We ran PBE0-D3(BJ)/SMD//B3LYP-D4 on the breaking of the silicon-silicon bond in Si(SiH3)F2-SiH3 (a molecular model of silicon) by the OH⁻ ion in water (6 added explicit waters, c(etchant) = 1 mol/L, along the associative path) (remark: this method missed its lab check; in ωB97M-V/SMD it lies below a neighboring minimum, so is no barrier from that side) and found that its free energy of TS1 (Si–O formation with H transfer) relative to the isolated reactants at 25 °C is 23.3 kJ mol⁻¹.